Computed values

crystal, system, method, remark, result
"Pca2_1 Hf0.5Zr0.5O2:(Al,Y) with 6.25% Al and 6.25% Y on the cation sublattice and 3.12% charge-compensating V_O on the O sublattice", "stress-free, one quasi-random Hf14Zr14Al2Y2O62 cell", r2SCAN+rVV10, -, Al effective coordination number 5.1; average first-shell bond length of Al 1.914 Å; Hf effective coordination number 6.5; average first-shell bond length of Hf 2.123 Å; Zr effective coordination number 6.4; average first-shell bond length of Zr 2.132 Å
amorphous Ga-Zn oxide (Ga:Zn = 1:1), metal with the most spin at an O vacancy (charge +1), HSE06 on r2SCAN geometries, not checked against measurements; a learned potential made the glass; the isotropic part lacks core polarization; such forms are almost never the stable ones; some sites may ionize in a larger cell, isotropic ⁶⁷Zn hyperfine coupling (mean over 9 sites where that is Zn) 364 MHz; isotropic ⁶⁷Zn hyperfine coupling (lowest of 9 sites where that is Zn) 140 MHz; isotropic ⁶⁷Zn hyperfine coupling (highest of 9 sites where that is Zn) 637 MHz; scatter (1σ) of the isotropic ⁶⁷Zn hyperfine coupling (over 9 sites where that is Zn) 135 MHz